Calculated properties

InGaZnO4 (amorphous, low density, 5.53 g/cm³), O atom (bonded to 3 In; 3.74 Å from the defect) at interstitial H (charge -1; as a hydroxyl; nearest metals Zn at 2.3 Å, In at 2.5 Å, In at 2.6 Å, In at 3.0 Å and Ga at 3.5 Å) by HSE06 on r2SCAN geometries (remark: such values missed their lab check; a learned potential made the glass; metals trap two of the electrons, and in HSE06 such forms are almost never as stable as charge +1; includes a lasting rearrangement of the glass) => C_Q(¹⁷O) 4.89 MHz